First-principles data

* amorphous In2O3 (a-In2O3), In atom (bonded to 6 O; 3.70 Å from the defect) at an O vacancy holding two H (charge +2; as one H on metal and a hydroxyl; the missing O was bonded to 3 In; nearest metals In at 2.2 Å, In at 2.3 Å, In at 2.4 Å, In at 3.2 Å and In at 3.2 Å): LAK on r2SCAN geometries (remark: such values missed their lab check, which had only other elements; a learned potential made the glass) quadrupole coupling constant C_Q of ¹¹⁵In -112 MHz
* transition state 2 along the aqueous HF2⁻ + NH4⁺ pathway cleaving Si-N in Si(NH2)F2-N(SiH3)2, a cluster representing silicon nitride, 3 further explicit waters, etchant at 1 mol/L, its parts already together, associative path; at this point: H transfer: B3LYP-D4/C-PCM interatomic distance r(Si-N) for the bond to the departing group 1.736 Å, magnitude of the imaginary wavenumber 855 cm^-1
* gas-phase dissociative electron attachment e⁻ + S(NEt2)2 → S(NEt2) + NEt2⁻: PBE0-D3(BJ)//ωB97X-D3(BJ) (remark: not checked against measurements) 0 K thermochemical threshold energy 1.28 eV
* CoSi2 (Fm-3m), fluorite-type structure, in shear on (111) along [1-10], other stresses relaxed: r2SCAN (remark: not checked against measurements; in r2SCAN an instability sets in before the peak) shear strain (engineering) at peak stress 36.8 %
* V_O–2H complex near the interface of a-Al2O3 on a-SiO2, 1.7 Å into the amorphous SiO2 from interface 1: HSE06 (remark: one site in one model; this method missed its lab check) (+2/0) charge transition level above the VBM of amorphous Al2O3 3.73 eV
* transition state of the gas-phase silylation W((CH3)3CN)2(N(CH3)2)2 + SiH4 → W((CH3)3CN)2(N(CH3)2)(SiH3) + HN(CH3)2, singlet path: ωB97X-D3(BJ) magnitude of the imaginary wavenumber 554 cm^-1, sum of Hirshfeld charges on the atoms of the first reactant 0.39 e
* migration of Mn atoms along the symmetric Σ7 [-111] tilt grain boundary on the (321) plane in fcc Cu: RPBE (remark: the same calculation in r2SCAN missed its lab check) E_segr vs the solute in its ground-state site in bulk Cu (<0 = bound) -0.24 eV
* clean Ru(0001), band of the symmetric Ru-C stretch of CH3 bonded to three Ru (one mode per cell) at the reacting site after the step InMe3 → InMe2* + Me*, 1.0 nm² cell: PBEsol (remark: such values missed their lab check in r2SCAN+rVV10; the product may have lower forms) harmonic frequency 415 cm^-1